Calculated properties

Br2ClCs4F4I [Amm2] by PBEsol => electron effective mass 1.38 electron masses
CdO6SiZn3 [R3m] by HSE06 => electron effective mass 0.28 electron masses
Al5AsBi2Sb2 [R3m] by r2SCAN => electron effective mass 0.09 electron masses
O4Zn2Zr [Imma] by vdW-DF => electron effective mass 0.33 electron masses